First-principles data

[PBEsol] ordered Zr0.25Ti0.75N (space group Pm-3m), neutral Ti antisite on the Zr site, cell size N_atoms = 32: electronic density of states near the Fermi level (within about 0.4 eV) = 0.415 states/eV per atom
[r2SCAN+rVV10] NbW3Se8 (space group P-6m2): electronic density of states near the Fermi level (within about 0.4 eV) = 0.228 states/eV per atom
[PBEsol] Tl2CO (space group P3m1), F substituting for O, 1 in 9: electronic density of states near the Fermi level (within about 0.4 eV) = 0.218 states/eV per atom
[WC] BaPtSb (space group P-6m2), Cu atom occupying a Pt lattice site, 1 of 8 replaced (remark: doubtful): electronic density of states near the Fermi level (within about 0.4 eV) = 0.503 states/eV per atom
[PBEsol] TiTaAlC (space group P-3m1): electronic density of states near the Fermi level (within about 0.4 eV) = 0.314 states/eV per atom
[LDA] TiW2TaSi4 (space group Pmm2), Zn substituting for Si (next to 6 Si, 2 Ta, 1 Ti and 3 W), 12.5% Zn: electronic density of states near the Fermi level (within about 0.4 eV) = 0.523 states/eV per atom
[PBEsol] Th2Zn (space group I4/mcm), Cd atom occupying a Zn lattice site, with 25% cadmium: electronic density of states near the Fermi level (within about 0.4 eV) = 1.119 states/eV per atom
[AM05] Sc2BC2 (space group I4/mmm), Zr atom occupying a Sc lattice site, 1 of 10 replaced: electronic density of states near the Fermi level (within about 0.4 eV) = 0.347 states/eV per atom